Simulation summary

PBEsol run on Sr3Hf3In2C2 [P-4m2] finished: calculated energy band gap = 0.0 eV
LDA run on tetragonal BaTiO3 [P4mm] finished: calculated energy band gap = 1.7 eV; vs experiment: band gap = 3.3 eV